First-principles data

Formula & Space group & Functional & Result \\
\hline
tetragonal MgRhSi & P4/nmm, tetragonal & r2SCAN & mean net atomic charge of Mg from Bader analysis 1.59 e; mean net atomic charge of Rh from Bader analysis -1.23 e; mean net atomic charge of Si from Bader analysis -0.36 e \\
trigonal Bi$_{2}$Te & P$\bar{3}$m1, trigonal & r2SCAN+rVV10 & imaginary part of the interband dielectric function at 3 eV 14; imaginary part of the interband dielectric function at 5 eV 2.7 \\
monoclinic RbLuBeF$_{6}$ & P2$_{1}$/m, monoclinic & r2SCAN & magnitude of C$_{Q}$(Lu) 680 MHz; highest nuclear quadrupole resonance frequency of lutetium 132 MHz; principal component of the electric field gradient at the beryllium site -0.072 ×10²¹ V/m²; asymmetry parameter η of the Be EFG tensor 0.99; magnitude of C$_{Q}$(Be) 0.092 MHz; highest nuclear quadrupole resonance frequency of beryllium 0.053 MHz \\
ZnIn2Se4 & R3m & r2SCAN+rVV10 & enthalpy of formation -0.67 eV per atom \\